Simulation summary

Calculations on CoMnTi6 (space group Cmmm) with DFT (PBEsol) yield a density of states within about 0.4 eV of the Fermi energy of 1.235 states/eV per atom and an energy relative to the I4/mmm ordering of -6.833 meV/atom.